First-principles data

monoclinic Mg2Zn2Al3 [C2/m] by DFT (r2SCAN) → real part of the relative permittivity at 633 nm -24, imaginary part of the dielectric constant at a wavelength of 633 nm 34
ZnInGa [F-43m] by DFT (r2SCAN) → real part of the relative permittivity at 633 nm -39, imaginary part of the dielectric constant at a wavelength of 633 nm 21
rhombohedral Y4Rh3 [R-3m] by DFT (r2SCAN) → real part of the relative permittivity at 633 nm -4.2, imaginary part of the dielectric constant at a wavelength of 633 nm 15
orthorhombic ZrTi5Ru6 [Immm] by DFT (r2SCAN) → real part of the relative permittivity at 633 nm 20, imaginary part of the dielectric constant at a wavelength of 633 nm 36
orthorhombic YCu6Al5 [Fddd] by DFT (r2SCAN) → real part of the relative permittivity at 633 nm -1.4, imaginary part of the dielectric constant at a wavelength of 633 nm 25
hexagonal LaIrAs [P63/mmc] by DFT (r2SCAN) → real part of the relative permittivity at 633 nm 1.5, imaginary part of the dielectric constant at a wavelength of 633 nm 10
tetragonal NpMn2Ge2 [I4/mmm] by DFT (r2SCAN) → real part of the relative permittivity at 633 nm 5.5, imaginary part of the dielectric constant at a wavelength of 633 nm 19
trigonal TlNiAtO6 [P312] by r²SCAN+U → real part of the relative permittivity at 633 nm 5.9, imaginary part of the dielectric constant at a wavelength of 633 nm 2.9